DFT results

NaGeP (space group P3m1, trigonal) was studied in PET-OMat-S+D3(BJ) (machine-learned potential) (remark: without LO-TO splitting), where its highest Γ-point phonon frequency equals 370 cm-1.